Ta2AsP [P-6m2, hexagonal] / r2SCAN / formation energy from the elements: -0.83 eV/atom
Zr3Al [Pm-3m] / revPBE / formation energy from the elements: -0.30 eV/atom
TiAgCuW [P4mm, tetragonal] / r2SCAN / formation energy from the elements: 0.14 eV/atom
AlIrAgCu [P3m1, trigonal] / PET-MAD-S 1.6 (machine-learned potential) / formation energy from the elements: -0.14 eV/atom
MoSiC2 [P63mc, hexagonal] / r2SCAN / formation energy from the elements: 0.22 eV/atom
Ta2MoCN2 [Amm2, orthorhombic] / PET-OMat-S (machine-learned potential) / formation energy from the elements: -0.74 eV/atom
half-Heusler LiCdAs [F-43m, cubic] / PBEsol+D3 / formation energy from the elements: -0.49 eV/atom
IrRhPt2 [P3m1, trigonal] / PBEsol / formation energy from the elements: 0.03 eV/atom
TiTaMo2 [Fm-3m] / r2SCAN / formation energy from the elements: -0.11 eV/atom
Nb2MoB6 [R-3m, rhombohedral] / PBEsol / formation energy from the elements: -0.64 eV/atom
Li4I3Cl [Pm-3m] / r2SCAN / formation energy from the elements: -1.58 eV/atom
LaAl2Ge2 [P-3m1, trigonal] / PBEsol / formation energy from the elements: -0.50 eV/atom